HSE06 run on Hf2In5, (100)-oriented film, about 10 Å thick, with Tl for the outermost In finished: E_vac − E_F = 3.79 eV
MACE-MPA-0 (machine-learned potential) run on Na2AgAuTe2 (11-20) surface in No. 187, 4.7 Å film finished: surface energy per unit area = 0.31 J m⁻²
SCAN run on ordered In0.5Ga0.5AlS3 in No. 146 finished: hole effective mass (harmonic mean over directions) = 0.661 m_0
HSE06 run on FeRhPdZn (110) surface in No. 216, 8.4 Å film (remark: doubtful: it includes the strain energy of another functional's geometry) finished: surface energy per unit area = 1.62 J m⁻²
r²SCAN+D3(BJ) run on ordered W0.25Mo0.75S2 in No. 187, neutral missing S atom (site 4 of 4), 48-atom cell finished: avg. 1NN radial relaxation around the defect (+ outward, − inward) = -0.029 angstrom, largest host-atom relaxation distance = 0.041 angstrom
r2SCAN run on elemental iron in No. 225 finished: average DOS within approximately ±0.4 eV of the Fermi level = 1.617 states/eV per atom, G_Hill = 186.7 GPa, isotropic Young's modulus in the Voigt–Reuss–Hill (VRH) scheme = 467.8 GPa, C11 = 461.1 GPa, C12 = 243.1 GPa, C44 = 267.6 GPa [lab value: Fe (phase not stated): Young's modulus 205 GPa (polycrystal, average); Fe (α, Im-3m): shear modulus 81.4 GPa]
r2SCAN run on Ru4Zn2GaGe in No. 123, neutral antisite Ge on the Ru sublattice, 32-atom cell finished: average DOS within approximately ±0.4 eV of the Fermi level = 0.800 states/eV per atom
PBEsol run on In3Ga2AlSb6 in No. 3, neutral missing In atom (site 1 of 2), 24-atom cell, from the pure elements finished: E_form = 2.17 eV
PBEsol run on CaIr2In7 in No. 139 finished: average DOS within approximately ±0.2 eV of the Fermi level = 0.542 states/eV per atom, G_Hill = 30.61 GPa, isotropic Young's modulus in the Voigt–Reuss–Hill (VRH) scheme = 81.14 GPa, C11 = 129.0 GPa, C12 = 48.09 GPa, C13 = 60.95 GPa
HSE06 run on Pd2CuAl in I4/mmm, (100) surface, 8.0 Å film (remark: doubtful) finished: average DOS within approximately ±0.2 eV of the Fermi level = 0.297 states/eV per atom
HSE06 run on TiCoAl2 in P4/mmm, neutral Co-on-Ti antisite, 32-atom cell finished: average DOS within approximately ±0.4 eV of the Fermi level = 0.291 states/eV per atom, DOS spin polarization near E_F = 2.26 %, net magnetic moment of the simulation cell (spin only) = 7.229 Bohr magnetons, largest atomic spin magnetic moment = 1.900 Bohr magnetons
r²SCAN+rVV10+SOC run on Ta10Ge7 (10-10) surface in No. 162, 13.4 Å film (remark: doubtful: it includes the strain energy of another functional's geometry) finished: surface energy per unit area = 2.22 J m⁻²
BEEF-vdW run on Sc3CoZn2 in No. 123, neutral missing Sc atom (next to 4 Co, 6 Sc and 4 Zn), 24-atom cell, from the pure elements (remark: doubtful: it includes the strain energy of another functional's geometry) finished: E_form = 2.26 eV
MGGAC run on Mg3HgSe4 in Pmn21, Au substituting for Hg, 1 in 4 finished: net magnetic moment of the simulation cell (spin only) = 0.994 Bohr magnetons, largest atomic spin magnetic moment = 0.325 Bohr magnetons
r2SCAN run on C14 Laves phase TaCo2, Mo-on-Ta substitution, 1 in 12 finished: lattice parameter along the a axis = 4.777 angstrom, lattice constant c = 7.774 angstrom, avg. dopant–NN distance (16 neighbors) = 2.812 angstrom, atomic volume change ΔΩ/Ω_0 = -0.183 %
PET-MAD-S 1.6 (machine-learned potential) run on AlIn3N4 in Amm2 finished: B_0 = 143 GPa
r2SCAN run on ZrRuAu2 in No. 123, neutral missing Ru atom, 32-atom cell finished: avg. 1NN radial relaxation around the defect (+ outward, − inward) = 0.015 angstrom, largest host-atom relaxation distance = 0.078 angstrom
WC run on AgSn2Bi (100) surface in No. 11, 7.9 Å film finished: calculated energy band gap = 0.00 eV
HSE06 run on HfV2Ga4 (101) surface in No. 139, 4.0 Å film finished: E_vac − E_F = 4.64 eV
MACE-MPA-0+D3(BJ) (machine-learned potential) run on YScTa2O8 in No. 5, S-on-O substitution (site 4 of 4), 1 in 16 finished: ΔE_sub = 4.24 eV
WC run on NbPtSi in Pnma finished: calculated energy band gap = 0.00 eV
HISS run on disilicon carbide in No. 8, N-on-C substitution (site 3 of 4), 8.33% N finished: average DOS within approximately ±0.4 eV of the Fermi level = 0.077 states/eV per atom
AM05 run on scheelite-type barium tungsten oxide in No. 88, Ru-on-W substitution, 10% Ru finished: net magnetic moment of the simulation cell (spin only) = 1.998 Bohr magnetons, largest atomic spin magnetic moment = 1.038 Bohr magnetons
HSE06 run on beta-molybdenum diboride, W-on-Mo substitution, 1 in 8 finished: average DOS within approximately ±0.4 eV of the Fermi level = 0.244 states/eV per atom